Calculated properties

1. amorphous In-Ga-Zn oxide (In:Ga:Zn = 2:1:1), O atom (of a hydroxyl; neighbours Ga at 1.98 Å (which has 4 O), Zn at 2.26 Å (5 O), In at 2.28 Å (6 O); H at 1.016 Å; 1.02 Å from the defect) at interstitial H (charge +1; as a hydroxyl; nearest metals Ga at 2.3 Å, Zn at 2.5 Å, In at 2.7 Å, Ga at 2.7 Å and Zn at 2.8 Å): LAK with a full core hole on r2SCAN geometries (remark: such values missed their lab check; a learned potential made the glass) shift of the onset of the O K-edge absorption (relative to the same atom without the defect) 1.80 eV, shift of the centroid of the O K-edge absorption (relative to the same atom without the defect) 1.19 eV
2. amorphous In-Ga-Zn oxide (In:Ga:Zn = 3:2:1), O atom (bonded to 2 In and 2 Ga; 3.98 Å from the defect) at interstitial H (charge -1; as H on metal; nearest metals Ga at 1.7 Å, In at 2.1 Å, In at 2.1 Å, In at 2.9 Å and Ga at 3.2 Å): DFT (r2SCAN) (remark: not checked against measurements; a learned potential made the glass; usually not the lowest form at this charge; without the cell's charged background, about 0.2 eV higher per unit of positive charge; with the core hole its sign may differ) initial-state O 1s binding-energy shift (relative to its element's mean in the defect-free film) 0.65 eV, initial-state O 1s binding-energy shift (relative to the same atom without the defect) 0.03 eV
3. zircon-type hafnium silicate, Cu incorporated on the Hf sublattice, charge 0, spin 3/2, about Cs symmetry, nucleus: O with 1 Si at 1.62 Å, 1 Cu at 2.18 Å and 1 Hf at 2.21 Å, 2.18 Å from the atom with the most spin, mean of 2 alike: DD-PBE0 on HSE06 geometries (remark: a lower, rearranged state exists; the ground state is unsure) isotropic ¹⁷O hyperfine coupling a -16.8 MHz, axial ¹⁷O hyperfine coupling b (A∥ = a + 2b) -3.66 MHz, quadrupole coupling eQVzz/h of ¹⁷O 3.87 MHz, net spin on the atom (in its Voronoi cell) 0.067 electrons
4. zinc-blende CdTe in F-43m, F on Te's site, with the pure elements as reservoirs: rev-vdW-DF2 with HSE06 band edges (remark: not checked against measurements) formation energy with Fermi level in mid gap -1.51 eV, most stable charge with Fermi level in mid gap 1 e
5. adsorbate-free Rh(111), surface Rh atom (bonded to 9 Rh, and to O of the adsorbate; 0.1 Å above the adsorbate-free surface's top heavy atom; one of 2 alike) beside reacted Cr(CO)6 (split into C4CrO4 (on Rh) and 2 × CO (on Rh)), adsorbate coverage of 1.01 per nm²: r2SCAN ΔSCF on r2SCAN+rVV10 geometries (remark: its lab check passed, but had no case like this; other products may be lower) core-level Rh 3d5/2 binding energy (from the Fermi level, calibrated to one measured line) 306.92 eV, core-level Rh 3d5/2 binding-energy shift (relative to the substrate's own line) -0.30 eV, initial-state part of the Rh 3d5/2 shift (relative to the substrate's own line) -0.36 eV, final-state (screening) part of the Rh 3d5/2 shift (relative to the substrate's own line) 0.06 eV
6. non-crystalline In-Zn oxide of metal composition In:Zn = 1:2, O atom (bonded to 2 In and 1 Zn; to 3 In and 1 Zn without the defect; 2.79 Å from the defect) at an O vacancy (charge +2; the missing O was bonded to 2 In and 2 Zn; nearest metals Zn at 1.7 Å, In at 2.2 Å, In at 2.3 Å, Zn at 2.9 Å and Zn at 3.2 Å): DFT (r2SCAN) (remark: such values missed their lab check; a learned potential made the glass) quadrupole coupling C_Q of ¹⁷O 2.61 MHz, field-gradient asymmetry η 0.57
7. InAlP2 in space group P-4m2 doped to 1.4×10²¹ cm⁻³ with Ge on the P sublattice (6.25% of sites), ordered alloy, periodic dopants in charge state q = 0, undoped lattice parameters from r2SCAN, w/o SOC: DFT (r2SCAN) (remark: the same calculation in HSE06 missed its lab check) optical effective mass along c (undoped host with as many holes in rigid bands) 0.723 m_e, optical effective mass perpendicular to c (undoped host with as many holes in rigid bands) 0.680 m_e
8. the aqueous cleavage of the Si-H bond of Si(SiH3)2(OH)-H (a cluster model of silicon) by OH⁻ with N(CH3)4⁺, 3 further explicit waters, etchant at 1 mol/L, its parts already together, an alternative to the lowest path found, associative path: r2SCAN-D4/SMD//B3LYP-D4 (remark: this method missed its lab check) Gibbs energy barrier at 25 °C (largest rise from the reactants or any minimum reached first) 56.4 kJ/mol
9. quartz (silica) in P3221, trigonal, Si vacancy paired with a H interstitial, overall spin moment 0 μB when the defect charge is -1, 1 μB when it is -2: DFT (r2SCAN) (remark: a lower electronic state was found; one charge is never the lowest (negative U); such values missed their lab check) relaxation energy (charge -1, from the geometry of charge -2) 2.14 eV
10. gallium nitride, Fe incorporated on the Ga sublattice paired with In incorporated on the Ga sublattice, charge 0, spin 5/2, about Cs symmetry, nucleus: Fe with 4 N at 1.95 to 1.98 Å, part of the defect and with the most spin: PBEsol on HSE06 geometries (remark: transition-metal guests' couplings missed their lab check; the orbital term is left out, and may be large) isotropic ⁵⁷Fe hyperfine coupling a -11.3 MHz, axial ⁵⁷Fe hyperfine coupling b (A∥ = a + 2b) -0.12 MHz
11. single O2 molecule in an interstitial position in amorphous 1:3 In-Zn oxide, at a site beside a void where it rests at charge 0 as a triplet O2 molecule, with O bonded to Zn at 2.45 Å, In at 2.46 Å, and O bonded to Zn at 2.34 Å, Fermi level at the conduction band minimum, against O2 gas: HISS (remark: a learned potential made the glass; not checked against measurements, and a related check on crystals missed; without dispersion; one site in one model) formation energy (charge -1) 0.11 eV, formation energy (charge -2) -0.56 eV
12. gaseous PH2(tBu), name: (tert-butyl)phosphine: binary-encounter-Bethe (BEB) theory on G0W0 levels//ωB97X-D3(BJ) (remark: this method missed its lab check) peak total electron-impact ionization cross section 16.4 Å²